(SCl2)(I2) (C2/c) was studied in rev-vdW-DF2, where its density ρ equals 3.47 g/cc.
Within r²SCAN, orthorhombic CaInMg (Pnma, no. 62) is found to have a density ρ of 3.61 g/cc, a formation energy ΔEcp relative to the most competing phases of 6 meV atom⁻¹, a cohesive energy of 2.48 eV atom⁻¹ and a density of states at the Fermi level of 0.57 per eV per atom.
Within GGA-PBEsol, tetragonal HRh2 (P-4m2, no. 115) is found to have a density ρ of 11.21 g/cc and a density of states at the Fermi level of 1.42 per eV per atom.
NaNbB4 (P6/mmm) was studied in r²SCAN, where its density ρ equals 4.27 g/cc, its cohesive energy equals 5.80 eV atom⁻¹ and its density of states at the Fermi level equals 0.06 per eV per atom.